We ran phonons alone in r2SCAN, at 300 K on VHfSi [#129] and found that its electronic mean free path ℓ at T = 300 K calculated with r²SCAN is 11.3 nm.